Simulation summary

A Zn$_\text{Si}$ center in β-silicon nitride (spin-1/2 center with charge -1, near-Cs symmetry) was studied in HSE, where its total net spin on nitrogen atoms equals 0.98 electrons, its total net spin on silicon atoms equals 0.01 electrons and its total net spin on zinc atoms equals 0.01 electrons.